Calculated properties

* Ta<sub>4</sub>Pd intermetallic [P4/nmm]: r2SCAN formation energy from the elements -0.16 eV per atom
* CaMn4Si5O15 [P-1]: r2SCAN+U formation energy from the elements -2.85 eV per atom
* LaMnGe2 [Cmcm]: r2SCAN formation energy from the elements -0.68 eV per atom
* Zn<sub>2</sub>GeSiN<sub>4</sub> [P2<sub>1</sub>]: r2SCANh formation energy from the elements -0.67 eV per atom
* cobalt oxide Co<sub>5</sub>O<sub>8</sub> [C2/m]: r2SCAN formation energy from the elements -1.21 eV per atom
* lithium tantalum oxide Li<sub>2</sub>Ta<sub>4</sub>O<sub>11</sub> [R-3c]: HSE06 formation energy from the elements -2.84 eV per atom
* LaSbOTe2 [P4/nmm]: optB86b-vdW formation energy from the elements -1.58 eV per atom
* MnTaO4 [P-1]: r2SCANh formation energy from the elements -2.69 eV per atom
* hafnium sulfide Hf<sub>2</sub>S<sub>3</sub> [C2/m]: r2SCAN formation energy from the elements -1.76 eV per atom
* yttrium gallium nitride YGaN<sub>2</sub> [Pna2<sub>1</sub>]: r2SCAN formation energy from the elements -1.12 eV per atom
* Ag<sub>2</sub>SiF<sub>6</sub> [C2/m]: r2SCAN+rVV10 formation energy from the elements -2.49 eV per atom
* Ca<sub>2</sub>Au<sub>6</sub>Sn intermetallic [P-3m1]: r2SCAN formation energy from the elements -0.57 eV per atom
* calcium cadmium selenide Ca<sub>2</sub>CdSe<sub>3</sub> [P3m1]: r2SCAN+rVV10 formation energy from the elements -1.54 eV per atom
* trirutile-type NiSb<sub>2</sub>O<sub>6</sub>: r2SCAN+U+rVV10 formation energy from the elements -1.62 eV per atom
* bismuth magnesium oxide Bi<sub>2</sub>MgO<sub>6</sub> [P4<sub>2</sub>/mnm]: r2SCAN+U+rVV10 formation energy from the elements -1.49 eV per atom
* Te2O5 [P21]: r2SCAN+rVV10 formation energy from the elements -1.09 eV per atom
* Sc<sub>6</sub>Ru<sub>5</sub>Zn intermetallic [Immm]: r2SCAN formation energy from the elements -0.59 eV per atom
* Ti<sub>2</sub>CN [P4/mmm]: r2SCAN formation energy from the elements -1.50 eV per atom
* SrMg5Pt2 [Immm]: r2SCAN+rVV10 formation energy from the elements -0.58 eV per atom
* Sc<sub>8</sub>OsSi<sub>7</sub>O<sub>28</sub> [Cm]: r2SCAN0 formation energy from the elements -3.33 eV per atom
* zinc indium gallium oxide ZnInGaO<sub>4</sub> [Cmcm]: r2SCAN formation energy from the elements -1.84 eV per atom
* YSbSe<sub>3</sub> [P2<sub>1</sub>/m]: r2SCAN formation energy from the elements -1.21 eV per atom
* PrOBr [P4/nmm]: r2SCAN+rVV10 formation energy from the elements -3.19 eV per atom
* K<sub>16</sub>Si<sub>8</sub>PoSe<sub>7</sub>S<sub>16</sub> [Cm]: r2SCAN+rVV10 formation energy from the elements -1.22 eV per atom